First-principles data

SevenNet-0 (machine-learned potential) run on TiNbO4 (space group P21/c) finished: lowest optical-branch frequency at the BZ center (negative for an imaginary mode) = -124.7 cm-1
LDA run on ZnMgO2 (space group P3m1, no. 156) finished: a = 3.230 angstrom, unit-cell parameter c = 20.30 angstrom, ρ = 4.406 g/cm³, nearest-neighbor distance averaged over all atoms = 1.951 angstrom
r2SCAN+rVV10 run on GaScS3 (space group P3m1, no. 156), at 1.5 GPa finished: computed band gap Eg = 1.74 eV
GGA-PBE run on HfGeO4 (space group I-4m2, no. 119) finished: me* = 0.51 m0
PET-MAD-S 1.6 (machine-learned potential) run on CuNa2Cl3 (space group P-3m1, no. 164), at 3 GPa finished: average volume per atom = 18.5 Å3/atom
PET-OMat-S (machine-learned potential) run on CrW3NbN5 (space group P3m1, no. 156) finished: ΔHf = -0.45 eV/atom
LAK run on Cd7Pd3 (space group Im-3m, no. 229), using the Pd3Ga7 cell parameters finished: average DOS within approximately ±0.4 eV of the Fermi level = 0.305 states/eV per atom
MACE-MPA-0+D3(BJ) (machine-learned potential) run on AlGa2ScO6 (space group R3, no. 146) (remark: without LO-TO splitting) finished: maximum zone-center phonon frequency (no LO-TO splitting) = 684 cm-1
GGA-PBE run on FeTiO3 (space group Cmcm, no. 63) finished: a = 2.884 angstrom, unit-cell edge length b = 9.462 angstrom, unit-cell parameter c = 7.256 angstrom, ρ = 5.089 g/cm³, nearest-neighbor distance averaged over all atoms = 2.010 angstrom, min. NN distance for Fe = 2.102 angstrom; vs lab value: FeTiO3 (ilmenite, R-3): density = 4.786 g/cm³ (from unit cell)
HSE06 run on MnTe2 (space group Fd-3m, no. 227) finished: computed band gap Eg = 0.00 eV
r2SCAN+rVV10 run on LaOBiS2 (space group P4/nmm) finished: average volume per atom = 22.7 Å3/atom
PET-OMat-S (machine-learned potential) run on SnAuAg (space group I4/mmm, no. 139) finished: average volume per atom = 21.0 Å3/atom